compound  space group  system  theory  remark  result
C  Fd-3m  interstitial Cr  r2SCAN with HSE06 band edges  a lower state may be missing; less sure for a partly filled d or f shell; a charge may not be stable; the host's gap may be too narrow  double acceptor level (−/2−) above Ev 5.25 eV; double acceptor level (−/2−) below Ec 0.05 eV
O-vacancy defect near the interface of an amorphous ZrO2 film on amorphous Al2O3  -  interface 1, depth 4.2 Å into a-ZrO2, 3 zirconium neighbors  HSE06  one site in one model; the glass itself may hold the carrier; this method missed its lab check; includes rebonding  unrelaxed trap level (-1 → 0, initial-state geometry) above the valence band top of amorphous ZrO2 3.60 eV; lattice relaxation energy following the vertical -1 → 0 transition 1.12 eV; configuration coordinate displacement ΔQ for the 0/-1 transition 16.3 amu^½ Å
I adatom on Co/Si-terminated CoSi(100)  -  -  rev-vdW-DF2  this method missed its lab check on binding energies  adsorption Gibbs free energy ΔG_ads(T, p) at T = 200 °C and p = 10 Pa, harmonic approximation -1.72 eV; adsorption Gibbs free energy ΔG_ads(T, p) at T = 300 °C and p = 10 Pa, harmonic approximation -1.52 eV; adsorption Gibbs free energy ΔG_ads(T, p) at T = 400 °C and p = 10 Pa, harmonic approximation -1.32 eV
adsorbed C2H6 on a hydroxylated monoclinic HfO2(-111) slab with 2.3 terminal OH, 2.3 bridging OH and 2.3 H2O per square nanometre  -  non-dissociative adsorption, θ = 0.76 nm⁻²  r2SCAN+rVV10  -  adsorbate net charge from Bader analysis 0.00 e; vacuum level shift ΔE_vac due to adsorption -0.12 eV
CH3C(CH)CHC(CH2)CH3 adsorbed on Ru(0001)  -  -  r2SCAN+rVV10//rev-vdW-DF2  the same calculation in rev-vdW-DF2 missed its lab check  formation energy relative to CH4(g) and H2(g) 4.57 eV
P42/nmc-phase Hf0.5Zr0.5O2 whose cation sites are 12.5% Fe and whose O sites are 3.12% vacant, the vacancies compensating the dopant  -  zero pressure, one Hf14Zr14Fe4O62 SQS  r2SCAN+rVV10  the tetragonal cell is distorted, and is tetragonal only on average  ECN(O) 3.3; average bond length of O 2.116 Å
hydrogen-passivated silicon (110) surface outside the reaction site  -  reaction GeCl2(g) → GeCl2* (addition to dangling bonds; the Ge atom bridges the two sites) at two bonded surface atoms (bare Ge and bare Ge), surface cell area 1.25 nm²  rev-vdW-DF2//r2SCAN+rVV10  not checked against measurements  reaction energy relative to the separated reactants -0.65 eV
bare C54-TiSi2(001) slab  -  tetrakis(dimethylamido)hafnium adsorbed on a full inhibitor layer of butylphosphonic acid (bound by BuPO3H2 → PC4H10O3* + H*; 3.8 per nm²), less one molecule per cell,, A = 1.57 nm², P = 10 Pa  transition-state theory on r2SCAN+rVV10  not checked against measurements; the slab has a lower form; with estimated vibrations  log10 θeq of the intact molecule at 250 °C, neglecting reactions -8.4